Simulation summary

When Bi2Sn5S8 [P-3m1] is calculated with HSE06 + spin-orbit coupling, the undoped electrical conductivity over relaxation time along the a axis at 300 K is 3.8 ×10¹⁸ per Ω m s, the undoped electrical conductivity over relaxation time along the a axis at 600 K is 6.9 ×10¹⁸ per Ω m s and the undoped electrical conductivity over relaxation time along the a axis at 900 K is 10 ×10¹⁸ per Ω m s.
When n-type carriers in ammonium beryllium borate fluoride [R3] is calculated with HSE06 + spin-orbit coupling, the thermoelectric power (TEP) at 600 K with doping of 1e+18 per cubic centimetre is -513 uV/K, the thermoelectric power (TEP) at 600 K with doping of 1e+19 per cubic centimetre is -316 uV/K and the thermoelectric power (TEP) at 600 K with doping of 1e+20 per cubic centimetre is -138 uV/K.
When pyroxene-type iron metagermanate is calculated with r2SCAN+U, the root mean square displacement (RMSD) of O along the crystallographic a axis at 298 K is 0.085 Å, the √⟨u_b²⟩ of O at 298 K is 0.085 Å and the u_rms,∥c(O, 298 K) is 0.080 Å.
When n-type carriers in Rb₂PtH₄ [P4₂/mnm] is calculated with HSE06 + spin-orbit coupling, the thermoelectric power (TEP) at 600 K with doping of 1e+18 per cubic centimetre is -737 uV/K, the thermoelectric power (TEP) at 600 K with doping of 1e+19 per cubic centimetre is -539 uV/K, the thermoelectric power (TEP) at 600 K with doping of 1e+20 per cubic centimetre is -341 uV/K and the thermoelectric power (TEP) at 600 K with doping of 1e+21 per cubic centimetre is -148 uV/K.
When magnesium carbonate [P321] (for T = 600 K) is calculated with DFT-r2SCAN, the cubic-to-harmonic force ratio in percent at classical thermal displacements is 17, the % of heat-carrying phonon scattering from 4ph processes is 18 and the percentage contribution of tunneling to thermal conductivity is 17.
When manganese thiophosphate [R3̄] (for T = 600 K) is calculated with r2SCAN+rVV10, the median heat-carrier speed in the least thermally conductive direction is 1.9 km/s and the median lifetime of phonons carrying heat along the worst-conducting direction is 21 ps.
We ran DFT-r2SCAN on TmBi2O4I [P4/mmm] and found that its static εr is 24.0.
We ran DFT-r2SCAN on BaSnO₂ [P2₁/c] and found that its root mean square displacement (RMSD) of O along the crystallographic a axis at 298 K is 0.133 Å, its √⟨u_b²⟩ of O at 298 K is 0.133 Å and its u_rms,∥c(O, 298 K) is 0.119 Å.